According to HSE, CsPrS2 (R-3m) has a net spin moment of 0.50 μB/atom. At the HLE17 level, NdSH (P4/nmm) shows a net spin moment of 1.03 μB/atom.